DFT results

monoclinic ZnSbO2Cl (space group P2_1/c) | HSE | calculated Eg: 4.3 eV
triclinic RuTe8S7O32 (space group P1) | HSE | calculated Eg: 2.6 eV